Computed values

Q: What does transition-state theory on rev-vdW-DF2//r2SCAN+rVV10 give for tricarbonyl(trimethylenemethane)ruthenium adsorbed on a full inhibitor layer of pinacolborane (bound by HBpin + H* → BC6H12O2* + H2; 1.7 per nm²) on amorphous Si3N4 with 4.3 NH2 and 4.3 NH per nm² (1.16 nm² cell, gas at 10 Pa) (remark: not checked against measurements; one patch of a glass that a learned potential made; the slab has a lower form; with estimated vibrations)?
A: The log10 θeq of the intact molecule at 250 °C, neglecting reactions is -9.9.

Task: estimate the transition-state theory on optB88-vdW//r2SCAN+rVV10 result for ZrCl4 adsorbed on a full inhibitor layer of aniline (bound by aniline → C6H6N* + ½ H2; 2.7 per nm²), less one molecule per cell, on W(110) (clean surface) (slab cell with a surface area of 1.48 nm²) (remark: not checked against measurements; with estimated vibrations).
Answer: Arrhenius activation energy of molecular desorption at 250 °C 2.62 eV, 150 °C rate constant for desorption as the intact molecule, as log10(k/s⁻¹) -13.6, 250 °C rate constant for desorption as the intact molecule, as log10(k/s⁻¹) -7.6 and 350 °C rate constant for desorption as the intact molecule, as log10(k/s⁻¹) -3.5